DFT results

Formula & Space group & System & Functional & Remark & Result \\
\hline
monoclinic YCuTeS & P2$_1$/c, no. 14 & point defect H$_{i}$ & r²SCAN with HSE06 band edges & - & (0/+) defect level above the top of the valence band 0.47 eV; (0/+) defect level below the bottom of the conduction band 0.67 eV; (−/0) defect level above the top of the valence band 0.60 eV; (−/0) defect level below the bottom of the conduction band 0.53 eV \\
monoclinic Ag$_2$HgGeTe$_3$Se & Cm, no. 8 & point defect v$_{Se}$, at the chemical potential limit most favorable to the defect & r²SCAN+rVV10 with HSE06 band edges & further charges may be stable & defect formation energy E^f for a mid-gap Fermi level 1.26 eV \\
orthorhombic AgBi$_2$InS$_5$ & Cmc2$_1$, no. 36 & point defect Ni$_{In}$, at the chemical potential limit most favorable to the defect & r²SCAN with HSE06 band edges & - & formation energy E$_f$ of the defect with charge +1 for a Fermi level at the top of the valence band 0.93 eV; formation energy E$_f$ of the defect with charge 0 for a Fermi level at the top of the valence band 1.02 eV; formation energy E$_f$ of the defect with charge -1 for a Fermi level at the top of the valence band 1.34 eV; formation energy E$_f$ of the defect with charge -2 for a Fermi level at the top of the valence band 2.83 eV; formation energy E$_f$ of the defect with charge -3 for a Fermi level at the top of the valence band 4.57 eV \\
ZnInAsTe & R3m & (01-18) surface, ending in ZnTe over InAs, from the bulk band edges & HSE06 & - & valence band maximum below the vacuum level 5.59 eV \\
ceria (CeO$_2$) & - & point defect Zr$_{Ce}$ & r²SCAN with HSE06 band edges & - & unpaired electron count at charge +4 0.00; unpaired electron count at charge +3 1; unpaired electron count at charge +2 0.00; unpaired electron count at charge 0 0.00 \\
BiAl2Se4 & P4/nnc & Br on Se's site & DD-RSH-CAM & - & (−/+) defect level above the top of the valence band 2.47 eV; (−/+) defect level below the bottom of the conduction band 0.83 eV \\
MgPt5As & P4/mmm & neutral As vacancy, As-rich & r²SCAN & - & ΔE$_f$ 3.36 eV \\
La3AgSnS7 & P63 & (11-20) surface, ending in half a plane of Ag2Sn2S2 over 2 S & r²SCAN & - & surface energy per unit area 0.81 J m-2 \\
cubic Zn$_4$B$_6$O$_{13}$ & I-43m, no. 217 & neutral point defect v$_{B}$, μ_B at the B-rich limit & r²SCAN & - & formation energy before relaxation 12.38 eV; change in total magnetization 1 Bohr magnetons \\
tetragonal V$_3$S & P4$_2$/nbc, no. 133 & (1 0 0) face, terminated by 2 V over V$_2$S$_2$ & r²SCAN & - & vacuum work function 3.52 eV \\
tetragonal AgIn$_3$P$_2$Te$_2$ & P-4m2, no. 115 & point defect C$_{P}$, at the chemical potential limit most favorable to the defect & r²SCAN+rVV10 with HSE06 band edges & - & formation energy E$_f$ of the defect with charge 0 for a Fermi level at the top of the valence band 3.09 eV; formation energy E$_f$ of the defect with charge -1 for a Fermi level at the top of the valence band 3.14 eV \\
Y(SeO3)F & P21/m & O vacancy, site 2e at 0.08 0.25 0.48 & DD-RSH-CAM & - & (+/2+) defect level above the top of the valence band 2.57 eV; (+/2+) defect level below the bottom of the conduction band 5.10 eV; (0/+) defect level above the top of the valence band 3.36 eV; (0/+) defect level below the bottom of the conduction band 4.31 eV \\